Calculations on the alpha-GaLiO2(11-20) surface (R-3m) (4.4 Å film) with DFT (PBEsol) yield an average nearest-neighbour interatomic distance of 1.895 Å, a distance between the top and bottom atomic planes of the slab of 2.899 Å and a minimum atomic pair distance r_min of 1.809 Å.
Calculations on the orthorhombic GeNiPtSi(010) surface (Pmc21) (12.0 Å film) with DFT (PBE) yield an average nearest-neighbour interatomic distance of 2.364 Å, a distance between the top and bottom atomic planes of the slab of 10.50 Å and a minimum atomic pair distance r_min of 2.329 Å.
With DFT (r2SCAN), we obtain for the monoclinic C3Mo2W(010) surface (Cm) (4.3 Å film) an average nearest-neighbour interatomic distance of 2.073 Å, a distance between the top and bottom atomic planes of the slab of 2.706 Å and a minimum atomic pair distance r_min of 2.031 Å.
Calculations on a two-dimensional (2D) nanosheet of monoclinic Mo2S3Se (Pm) (2 layers) with r2SCAN+D3(BJ) yield an average nearest-neighbour interatomic distance of 2.419 Å, a distance between the outermost atomic planes of 9.554 Å and a mean layer spacing of 6.295 Å.
With DFT (PBE), we obtain for the (110) surface of MoNiSi (F-43m) (9.9 Å film) an average nearest-neighbour interatomic distance of 2.378 Å, a distance between the top and bottom atomic planes of the slab of 7.979 Å and a minimum atomic pair distance r_min of 2.325 Å.
With DFT (PBE), we obtain for the monoclinic GeRu2Si(001) surface (P21) (14.5 Å film) an average nearest-neighbour interatomic distance of 2.416 Å, a distance between the top and bottom atomic planes of the slab of 13.57 Å and a minimum atomic pair distance r_min of 2.335 Å.
Calculations on the orthorhombic PtSi(001) surface (6.0 Å film) with DFT (PBE) yield an average nearest-neighbour interatomic distance of 2.426 Å, a distance between the top and bottom atomic planes of the slab of 4.906 Å and a minimum atomic pair distance r_min of 2.404 Å.
Calculations on the tetragonal GePb4Si(101) surface (P4/mmm) (8.3 Å film) with DFT (PBE) yield an average nearest-neighbour interatomic distance of 2.998 Å, a distance between the top and bottom atomic planes of the slab of 5.931 Å and a minimum atomic pair distance r_min of 2.922 Å.
Calculations on the rhombohedral GaInO4Zn(11-20) surface (R3m) (6.7 Å film) with DFT (PBE) yield an average nearest-neighbour interatomic distance of 1.958 Å, a distance between the top and bottom atomic planes of the slab of 5.276 Å and a minimum atomic pair distance r_min of 1.864 Å.
Calculations on a film, in (111) orientation, of Fe3Ga (about 8 Å thick, with Ni for the outermost Fe) with DFT (PBE) yield an average nearest-neighbour interatomic distance of 2.498 Å, a distance between the outermost atomic planes of 6.622 Å and a minimum distance d_min from a substitution site to any atom in the rest of the slab of 2.480 Å.
Calculations on a two-dimensional (2D) nanosheet of monoclinic In2SeTe (C2/m) (2 layers) with r2SCAN+D3(BJ) yield an average nearest-neighbour interatomic distance of 2.740 Å, a distance between the outermost atomic planes of 8.937 Å and a mean layer spacing of 5.231 Å.
Calculations on the monoclinic AsPTa(100) surface (C2/m) (12.0 Å film) with DFT (r2SCAN) yield an average nearest-neighbour interatomic distance of 2.547 Å, a distance between the top and bottom atomic planes of the slab of 10.61 Å and a minimum atomic pair distance r_min of 2.401 Å.
With DFT (r2SCAN), we obtain for the (001) surface of rock-salt AgCl (Fm-3m) (21.8 Å film) an average nearest-neighbour interatomic distance of 2.755 Å, a distance between the top and bottom atomic planes of the slab of 19.59 Å and a minimum atomic pair distance r_min of 2.716 Å.
With rev-vdW-DF2, we obtain for a two-dimensional (2D) nanosheet of orthorhombic BrGaS (Pmmn) (2 layers) an average nearest-neighbour interatomic distance of 2.463 Å, a distance between the outermost atomic planes of 13.33 Å and a mean layer spacing of 7.739 Å.
With DFT (PBEsol), we obtain for the orthorhombic FeNi3(100) surface (Pmmn) (8.0 Å film) an average nearest-neighbour interatomic distance of 2.426 Å, a distance between the top and bottom atomic planes of the slab of 5.990 Å and a minimum atomic pair distance r_min of 2.420 Å.
Calculations on the tetragonal AuNa2(101) surface (I4/mcm) (11.2 Å film) with DFT (PBE) yield an average nearest-neighbour interatomic distance of 2.955 Å, a distance between the top and bottom atomic planes of the slab of 9.935 Å and a minimum atomic pair distance r_min of 2.837 Å.
Calculations on a two-dimensional (2D) nanosheet of tetragonal Mn2SeTe (P4mm) (1 layer) with rev-vdW-DF2 yield an average nearest-neighbour interatomic distance of 2.422 Å, a distance between the outermost atomic planes of 3.341 Å and an a of 3.616 Å.
With DFT (PBEsol), we obtain for the orthorhombic CGeSn2(100) surface (Pmn21) (5.8 Å film) an average nearest-neighbour interatomic distance of 2.289 Å, a distance between the top and bottom atomic planes of the slab of 5.191 Å and a minimum atomic pair distance r_min of 2.107 Å.
With DFT (PBEsol), we obtain for the rhombohedral MgSe2Zn(11-20) surface (R3m) (12.2 Å film) an average nearest-neighbour interatomic distance of 2.445 Å, a distance between the top and bottom atomic planes of the slab of 10.80 Å and a minimum atomic pair distance r_min of 2.370 Å.
Calculations on the tetragonal InNi2Ti2(100) surface (P42/mnm) (3.4 Å film) with DFT (PBEsol) yield an average nearest-neighbour interatomic distance of 2.413 Å, a distance between the top and bottom atomic planes of the slab of 1.796 Å and a minimum atomic pair distance r_min of 2.350 Å.
With DFT (PBE), we obtain for the tetragonal N5ScV4(101) surface (P4/mmm) (5.6 Å film) (remark: doubtful: the cells may differ in a second way, such as a distortion that only some of them made, so their differences needn't come from the stated change) an average nearest-neighbour interatomic distance of 1.774 Å, a distance between the top and bottom atomic planes of the slab of 4.428 Å and a minimum atomic pair distance r_min of 1.658 Å.
Calculations on the trigonal AlCu2GaO4(10-10) surface (P-3m1) (5.0 Å film) with DFT (PBEsol) yield an average nearest-neighbour interatomic distance of 1.850 Å, a distance between the top and bottom atomic planes of the slab of 4.295 Å and a minimum atomic pair distance r_min of 1.820 Å.
With DFT (PBEsol), we obtain for a (110) film of NiW (about 9 Å thick, with Ru for the outermost W) an average nearest-neighbour interatomic distance of 2.507 Å, a distance between the outermost atomic planes of 7.190 Å and a minimum distance d_min from a substitution site to any atom in the rest of the slab of 2.490 Å.
Calculations on the rock salt CTa(001) surface (9.0 Å film) with DFT (PBE) yield an average nearest-neighbour interatomic distance of 2.138 Å, a distance between the top and bottom atomic planes of the slab of 6.822 Å and a minimum atomic pair distance r_min of 2.048 Å.